Calculated properties

| crystal | case | functional | remark | result |
|---|---|---|---|---|
| amorphous InZnO_x (In/Zn = 2/1) | O atom (neighbours Zn at 1.98 Å (which has 4 O), Zn at 2.03 Å (5 O), In at 2.21 Å (6 O), In at 2.30 Å (5 O); 2.4 Å from the defect) at interstitial H (charge 0; as H on metal; nearest metals Zn at 1.7 Å, In at 2.3 Å, Zn at 2.4 Å, Zn at 2.6 Å and In at 3.2 Å) | r2SCAN | a learned potential made the glass; the structure isn't a minimum in HSE06; this form is never the stable one in HSE06 | s-like net spin within the atom's PAW radius 0.003 electrons; l = 1 projected spin population in the atom's PAW augmentation sphere 0.080 electrons |
| amorphous InGaZnO_x (In/Ga/Zn molar ratio 2/1/2) | In atom (neighbours O at 2.07, 2.15, 2.21, 2.23, 2.23 and 2.25 Å; nearest metal Zn at 3.02 Å; 4.19 Å from the defect) at interstitial H (charge 0; as H on metal; nearest metals Zn at 1.7 Å, Zn at 2.8 Å, Ga at 2.9 Å, In at 3.2 Å and In at 3.3 Å) | r2SCAN | a learned potential made the glass; the structure isn't a minimum in HSE06; this form is never the stable one in HSE06 | s-like net spin within the atom's PAW radius -0.001 electrons; l = 1 projected spin population in the atom's PAW augmentation sphere 0.001 electrons; d component of the site-projected spin magnetisation (PAW sphere) 0.001 electrons |
| amorphous InGaO_x (In/Ga = 1/5) | O atom (neighbours Ga at 1.89 Å (which has 5 O), Ga at 2.04 Å (6 O), Ga at 2.08 Å (5 O), In at 2.09 Å (5 O); 2.72 Å from the defect) at an O vacancy (charge +1; the missing O was bonded to 2 In and 2 Ga; nearest metals Ga at 2.1 Å, In at 2.2 Å, In at 2.2 Å, Ga at 2.6 Å and Ga at 3.1 Å) | HSE06 on r2SCAN geometries | a learned potential made the glass; this form is never the stable one in HSE06 | s-like net spin within the atom's PAW radius 0.007 electrons; l = 1 projected spin population in the atom's PAW augmentation sphere 0.051 electrons |
| amorphous In-Zn oxide (In:Zn = 1:2) | In atom (neighbours O at 2.17, 2.19, 2.20, 2.21, 2.23 and 2.32 Å; nearest metal Zn at 3.09 Å; 6.02 Å from the defect) at an O vacancy (charge +1; the missing O was bonded to 1 In and 3 Zn; nearest metals In at 2.2 Å, Zn at 2.4 Å, Zn at 2.5 Å, Zn at 2.6 Å and Zn at 3.3 Å) | LAK on r2SCAN geometries | a learned potential made the glass; the structure isn't a minimum in HSE06; it may ionize in a larger cell; this form is never the stable one in HSE06 | s-like net spin within the atom's PAW radius 0.001 electrons; l = 1 projected spin population in the atom's PAW augmentation sphere 0.001 electrons; d component of the site-projected spin magnetisation (PAW sphere) 0.001 electrons |
| amorphous InGaZnO4 (a-InGaZnO4) | In atom (neighbours O at 2.08, 2.19, 2.21, 2.22, 2.30 and 2.33 Å; nearest metal Ga at 2.96 Å; 6.39 Å from the defect) at an O vacancy holding one H (charge 0; as H on metal; the missing O was bonded to 1 In and 3 Zn; nearest metals Zn at 1.7 Å, Zn at 1.9 Å, Zn at 2.6 Å, In at 2.7 Å and Ga at 3.2 Å) | HSE06 on r2SCAN geometries | a learned potential made the glass; this form is never the stable one in HSE06 | s-like net spin within the atom's PAW radius 0.001 electrons; l = 1 projected spin population in the atom's PAW augmentation sphere 0.000 electrons; d component of the site-projected spin magnetisation (PAW sphere) 0.000 electrons |
| amorphous InGaZnO_x (In/Ga/Zn molar ratio 5/1/3) | O atom (neighbours Zn at 1.98 Å (which has 4 O), In at 2.18 Å (5 O), In at 2.23 Å (6 O), In at 2.29 Å (5 O); 2.73 Å from the defect) at an O vacancy holding one H (charge 0; as H on metal; the missing O was bonded to 2 In, 1 Ga and 1 Zn; nearest metals In at 2.0 Å, In at 2.0 Å, In at 2.6 Å, In at 3.3 Å and Ga at 3.5 Å) | LAK on r2SCAN geometries | a learned potential made the glass; the structure isn't a minimum in HSE06; it may ionize in a larger cell; this form is never the stable one in HSE06 | s-like net spin within the atom's PAW radius 0.011 electrons; l = 1 projected spin population in the atom's PAW augmentation sphere 0.056 electrons |
| amorphous InGaZnO_x (In/Ga/Zn molar ratio 1/4/1) | H atom (neighbours Ga at 1.57 Å (which has 4 O); nearest O at 2.47 and 2.63 Å) at an O vacancy holding one H (charge 0; as H on metal; the missing O was bonded to 2 Ga; nearest metals Ga at 1.8 Å, Ga at 2.5 Å, Zn at 2.7 Å, Ga at 2.8 Å and Zn at 3.0 Å) | LAK on r2SCAN geometries | a learned potential made the glass; this form is never the stable one in HSE06 | s-like net spin within the atom's PAW radius 0.002 electrons |
| amorphous InGaZnO_x (In/Ga/Zn molar ratio 3/1/2) | In atom (neighbours O at 2.14, 2.16, 2.18, 2.30, 2.39 and 2.54 Å; nearest metal In at 3.04 Å; 4.88 Å from the defect) at an O vacancy (charge +1; the missing O was bonded to 3 In and 1 Ga; nearest metals In at 2.0 Å, In at 2.2 Å, In at 2.3 Å, Ga at 2.9 Å and Zn at 3.2 Å) | r2SCAN | a learned potential made the glass; this form is never the stable one in HSE06 | s-like net spin within the atom's PAW radius 0.002 electrons; l = 1 projected spin population in the atom's PAW augmentation sphere 0.000 electrons; d component of the site-projected spin magnetisation (PAW sphere) 0.000 electrons |
| amorphous InGaZnO_x (In/Ga/Zn molar ratio 1/3/2) | Ga atom (neighbours O at 1.82, 1.84, 1.84 and 1.86 Å; nearest metal Zn at 2.99 Å; 4.45 Å from the defect) at an O vacancy (charge +1; the missing O was bonded to 2 Ga and 2 Zn; nearest metals Zn at 1.4 Å, Ga at 1.8 Å, Zn at 2.3 Å, Ga at 2.3 Å and Ga at 3.4 Å) | LAK on r2SCAN geometries | a learned potential made the glass; this form is never the stable one in HSE06 | s-like net spin within the atom's PAW radius 0.003 electrons; l = 1 projected spin population in the atom's PAW augmentation sphere 0.003 electrons; d component of the site-projected spin magnetisation (PAW sphere) 0.001 electrons |
| amorphous InGaZnO_x (In/Ga/Zn molar ratio 2/3/1) | Zn atom (neighbours O at 1.85, 1.96 and 2.06 Å; nearest metal Zn at 2.57 Å; 1.89 Å from the defect) with the most spin in its sphere at an O vacancy (charge +1; the missing O was bonded to 1 In, 1 Ga and 2 Zn; nearest metals Zn at 1.9 Å, Zn at 1.9 Å, Ga at 2.0 Å, In at 2.4 Å and In at 3.3 Å) | LAK on r2SCAN geometries | a learned potential made the glass; the structure isn't a minimum in HSE06; this form is never the stable one in HSE06 | s-like net spin within the atom's PAW radius 0.062 electrons; l = 1 projected spin population in the atom's PAW augmentation sphere 0.068 electrons; d component of the site-projected spin magnetisation (PAW sphere) 0.004 electrons |
| amorphous InGaZnO_x (In/Ga/Zn molar ratio 1/1/4) | In atom (neighbours O at 2.07, 2.08, 2.10, 2.15 and 2.19 Å; nearest metal Ga at 2.86 Å; 2.41 Å from the defect) at an O vacancy (charge +1; the missing O was bonded to 1 In and 3 Zn; nearest metals Zn at 1.7 Å, Zn at 1.7 Å, Zn at 1.9 Å, In at 2.4 Å and Ga at 3.6 Å) | r2SCAN | a learned potential made the glass; this form is never the stable one in HSE06 | s-like net spin within the atom's PAW radius -0.002 electrons; l = 1 projected spin population in the atom's PAW augmentation sphere -0.002 electrons; d component of the site-projected spin magnetisation (PAW sphere) 0.002 electrons |
| amorphous Ga2O3 (a-Ga2O3) | Ga atom (neighbours O at 1.85, 1.88, 1.90 and 1.97 Å; nearest metal Ga at 2.71 Å; 1.87 Å from the defect) at an O vacancy (charge +1; the missing O was bonded to 3 Ga; nearest metals Ga at 1.8 Å, Ga at 1.9 Å, Ga at 2.6 Å, Ga at 3.1 Å and Ga at 3.5 Å) | LAK on r2SCAN geometries | a learned potential made the glass; this form is never the stable one in HSE06 | s-like net spin within the atom's PAW radius 0.016 electrons; l = 1 projected spin population in the atom's PAW augmentation sphere 0.021 electrons; d component of the site-projected spin magnetisation (PAW sphere) 0.010 electrons |